First-principles data

Q: What does TPSS give for CdZn2S3 (space group P3m1) (-3.6% uniaxial strain along [1-100])?
A: The volume is 21.4 Å^3/atom.

Q: What does DFT-PBEsol give for SrPCl (space group I4mm)?
A: The enthalpy of formation is -0.89 eV per atom.

Task: estimate the CHGNet 0.3.0 (machine-learned potential) result for ReTe₂ (space group Pa-3) (biaxial ε_∥ = +0.8%, (110) plane).
Answer: energy difference ΔE with respect to the unstrained lattice 1.417 meV per atom and mean in-plane stress σ_∥ (positive = tensile) 1.230 GPa

Q: What does DFT-PBE give for luzonite Ga3AlAs4 (space group P-43m) (at 4 GPa)?
A: The volume is 22.6 Å^3/atom.